Calculated properties

Crystal	Space group	System	Functional	Remark	Result
Ti2Nb	I4/mmm	(001) surface, 13.1 Å film	DFT (LDA)	doubtful: it includes the strain energy of another functional's geometry	surface formation energy 1.91 J m-2
tetrataenite (FeNi)	-	(110) face, 10.5 Å film	DFT (PBEsol)	-	near-Fermi-level density of states (DOS, window half-width ≈ 0.2 eV) 0.933 states/eV per atom; max. atomic spin moment ms 2.886 μB